{"formula": "YAu2Ga3", "sg": "P6/mmm, #191", "case": "on the lattice of YRh2Ga3", "xc": "MS0", "electronic density of states near the Fermi level (within about 0.2 eV) [states/eV per atom]": 0.262}
{"formula": "Sr2CaFe3Si6", "sg": "C2/m", "xc": "r2SCAN", "electronic density of states near the Fermi level (within about 0.4 eV) [states/eV per atom]": 0.651}
{"formula": "Na2SrSiO4", "sg": "I-42m, #121", "xc": "PBEsol+D3", "calculated min. direct gap [eV]": 4.537}
{"formula": "CaLaSi2", "sg": "Pmc21, #26", "xc": "HSE06", "average volume per atom [Å^3/atom]": 24.6}
{"formula": "Y3Al", "sg": "Pm-3m, #221", "xc": "r2SCAN", "λ": 0.794, "electron mean free path λ (300 K) [nm]": 2.357}
{"formula": "Cu2In3", "sg": "P-3m1, #164", "xc": "r2SCAN", "remark": "without LO-TO splitting", "maximum zone-center phonon frequency (no LO-TO splitting) [1/cm]": 168}
{"formula": "Sc2Zr2Cu", "sg": "I4/mmm, #139", "xc": "rev-vdW-DF2", "average volume per atom [Å^3/atom]": 20.5}
{"formula": "Bi2SnSe5", "sg": "P1, #1", "xc": "rVV10", "remark": "without LO-TO splitting", "maximum zone-center phonon frequency (no LO-TO splitting) [1/cm]": 220}
{"formula": "Na2AgAs", "sg": "Cmcm, #63", "case": "on the lattice of Na2AgSb", "xc": "DSH", "calculated min. direct gap [eV]": 1.472}
{"formula": "K2MoF5", "sg": "P4/mmm", "xc": "WC", "remark": "not the ground state", "max. atomic spin moment m_s [μB]": 1.892}
{"formula": "Pb3SnO", "sg": "Pm-3m", "xc": "HSE06", "bulk modulus K [GPa]": 60}
{"formula": "B5PAsSb3", "sg": "R3m, #160", "case": "+1.5% biaxial strain in the (10-10) plane", "xc": "CHGNet 0.3.0 (machine-learned potential)", "remark": "without LO-TO splitting", "maximum zone-center phonon frequency (no LO-TO splitting) [1/cm]": 808}
{"formula": "Li3CuAg2At6", "sg": "P31m", "xc": "HSE06", "calculated min. direct gap [eV]": 2.159, "orientationally averaged effective hole mass (harmonic average) [m_0]": 0.482}
{"formula": "B4PAsSb2", "sg": "R3m, #160", "case": "-1% uniaxial strain along [11-20]", "xc": "HSE06", "calculated E_g [eV]": 0.98}
{"formula": "SrZrSi2O7", "sg": "C2, #5", "case": "+2% biaxial strain in the (001) plane", "xc": "r2SCAN+D3(BJ)", "static dielectric constant": 12.7}
{"formula": "KCuH2", "sg": "C2/m", "case": "+1% uniaxial strain along [001]", "xc": "PET-MAD-S 1.6+D3(BJ) (machine-learned potential)", "average volume per atom [Å^3/atom]": 15.2}